rSCAN gives a sheet of TaS2 (space group R-3m) (2 layers) a computed E_gap of 0.00 eV.